Simulation summary

FeGe2S5 in C2221, element: Fe
functional: r2SCAN+U+V (U and V by linear response)
highest r2SCAN+U+V on-site magnetic moment: 3.49 μ_B

GdC2 in Cmcm
functional: r2SCAN
net spin moment: 0.0 μB per atom

niobium iridium boride (Nb4IrB4) in C2/m
functional: PBE
cell volume per atom: 12 Å³ per atom

LiTlO2 in I41/amd, compare: structure
functional: BEEF-vdW
energy of formation ΔE_f at the BEEF-vdW level: -1.091 eV atom⁻¹
Bayesian error estimate for the energy of formation (BEEF-vdW): 0.197 eV atom⁻¹
ensemble standard deviation of the energy relative to the lower-energy structure reported in its trial: 37 meV atom⁻¹
fraction of the ensemble placing it below the lower-energy structure in its trial report: 7 %

radium iron chromium oxide (Ra3Fe4CrO12) in C2
functional: r2SCAN+U
heat of formation: -2.2 eV atom⁻¹

strontium magnesium palladium silicide (SrMgPd3Si) in P-6m2
functional: r2SCAN
heat of formation: -0.7 eV atom⁻¹

orthorhombic yttrium monoaluminate
functional: diffusion Monte Carlo on cohesion (with LDA's fixed nodes)
DMC atomization energy per atom: 6.96 eV atom⁻¹

Cs-Pd-Pb compound Cs4PdPb4 in I-4
functional: r2SCAN
calculated density: 5.16 g cm⁻³
decomposition energy ΔE_d (compound minus competing phases): 47 meV atom⁻¹
cohesive energy (E_coh): 2.35 eV atom⁻¹

Hg2 P2 Se6 in R-3
functional: HSE06
calculated E_g^dir: 1.79 eV

La-Co compound La2Co7 in R-3m, u: 6.6, double counting: fixed, kelvin: 600
functional: PBEsol+DMFT at 600 K with U = 6.6 eV and a fixed double counting, paramagnetic
energy gap from paramagnetic DMFT: 0.0 eV
DMFT mass enhancement: 2.0
γ_DMFT per f.u.: 89.6 mJ/(mol K²)
maximum single-axis long-lived local moment of the paramagnetic phase from DMFT: 0.8 μ_B
largest equal-time local moment along one axis in DMFT: 1.59 μ_B

tantalum tungsten hydride (TaW7H) in Pmm2
functional: r2SCAN
net spin moment: 0.0 μB per atom

RbI2Br in Pnma
functional: r2SCAN+rVV10
net spin moment: 0.0 μB per atom

cesium gallium tin oxide (Cs2Ga2Sn3O10) in C2/m
functional: r2SCAN
cell volume per atom: 14 Å³ per atom

Mo-Tc compound MoTc2 in P63/mmc
functional: r2SCAN
calculated density: 10.91 g cm⁻³
decomposition energy ΔE_d (compound minus competing phases): 167 meV atom⁻¹
cohesive energy (E_coh): 5.89 eV atom⁻¹
electronic DOS g(E_F): 1.16 per eV per atom

ordered Mg0.5Cd0.5S in I-42d
functional: r2SCANh
cell volume per atom: 24 Å³ per atom

Ca2 N5 P1 W1 in P2
functional: G0W0@r2SCAN
calculated difference between the direct and fundamental G0W0 band gaps without excitonic effects: 0.22 eV